DFT results

Within DFT (PBE), O at the N position in Ti3CN2 (P-3m1) (1/8 substitution) is found to have a substitutional energy of -1.72 eV. Within SevenNet-l3i5+D3(BJ) (machine-learned potential), F at the O position (next to 1 Cu) in Cu2ScAlO4 (P-3m1) (1/16 substitution) is found to have a substitutional energy of 0.25 eV. Within r2SCAN meta-GGA, Te at the Sb position (next to 4 Al) in GaAl4Sb5 (Cm) (1/15 substitution) is found to have a substitutional energy of 0.72 eV. Ge at the Ga position in Sc4GaN5 (R-3m) (1/4 substitution) was studied in MACE-MPA-0 (machine-learned potential), where its substitutional energy equals 1.00 eV. Within DFT (PBE), Sn substituting for Al in MgScAlO4 (R3m) (under +0.5% of biaxial strain in the (0001) plane (on the ordered crystal's own axes), 1 in 4) (remark: doubtful) is found to have a substitutional energy of 5.91 eV. Within PET-OMat-S+D3(BJ) (machine-learned potential), Si at the Ga position (next to 1 Ga and 3 Se) in Ga2SeS (P-6m2) (1/16 substitution) is found to have a substitutional energy of 0.93 eV. Within PET-OMAD-S (machine-learned potential), In at the Ag position in B11 ZrAg (1/16 substitution) is found to have a substitutional energy of 0.03 eV. Within r2SCAN meta-GGA, Ga at the Ge position in SrTiGeO5 (P2_1/c) (1/4 substitution) (remark: doubtful: it includes the strain energy of another functional's geometry) is found to have a substitutional energy of 1.83 eV. Within rev-vdW-DF2, As substituting for Te in cinnabar-type CdTe (P3121) (1 in 12) (remark: doubtful: it includes the strain energy of another functional's geometry) is found to have a substitutional energy of 1.14 eV. Within DFT-LDA, C substituting for N (next to 1 Al and 3 In) in InAlN2 (R3m) (1 in 14) (remark: doubtful: it includes the strain energy of another functional's geometry) is found to have a substitutional energy of 4.25 eV. Bi at the Sn position in SnGe2O6 (C2) (1/4 substitution) was studied in r2SCAN+D3(BJ)-ATM, where its substitutional energy equals 2.59 eV. Te at the As position (site 3 of 4) in Ga5As4Sb (Cm) (1/12 substitution) was studied in DFT (PBEsol) (remark: doubtful), where its substitutional energy equals 0.77 eV. Within BLYP, S at the P position in Ga4As3P (P-43m) (1/4 substitution) (remark: doubtful: it includes the strain energy of another functional's geometry) is found to have a substitutional energy of 0.35 eV. O at the C position in Ti4CN3 (Pm-3m) (1/4 substitution) was studied in DFT (PBEsol) (remark: doubtful), where its substitutional energy equals -3.76 eV. Within DFT (PBE), O at the N position (site 4 of 4) in Hf2TiN3 (P2/m) (1/12 substitution) is found to have a substitutional energy of -1.58 eV. Within r2SCAN+SOC, Ca at the Ba position in BaPtSi3 (I4mm) (1/5 substitution) (remark: doubtful: it includes the strain energy of another functional's geometry) is found to have a substitutional energy of -0.07 eV. K at the Ba position in Ba2CaWO6 (I4/m) (1/6 substitution) was studied in r2SCAN+rVV10, where its substitutional energy equals 4.82 eV. Ba at the Cs position in CsCd4As3 (P4/mmm) (1/4 substitution) was studied in r2SCAN meta-GGA, where its substitutional energy equals -0.38 eV. Hg at the In position in In2MnFeO6 (P-6m2) (1/6 substitution) was studied in DFT (PBE) (remark: not the ground state), where its substitutional energy equals 3.19 eV. Within DFT (PBEsol), Ta at the Ti position in TiWSi4 (F222) (1/6 substitution) is found to have a substitutional energy of 0.71 eV. Within r2SCAN+rVV10, Br at the Se position (next to 3 Ti) in TiSnSe4 (P-3m1) (1/16 substitution) (remark: doubtful: it includes the strain energy of another functional's geometry) is found to have a substitutional energy of -0.65 eV. Sb at the Hg position (site 4 of 4) in CdHg4Se4Te (Imm2) (1/12 substitution) was studied in PET-OMat-S (machine-learned potential), where its substitutional energy equals 0.66 eV. C at the N position in rock-salt ScN (1/16 substitution) was studied in DFT (PBEsol), where its substitutional energy equals 4.19 eV. Within DFT (PBE), S at the As position (next to 2 Ge and 1 Si) in a sheet of Ge3Si3P4As2 (1/6 substitution) (remark: doubtful: it includes the strain energy of another functional's geometry) is found to have a substitutional energy of 0.46 eV.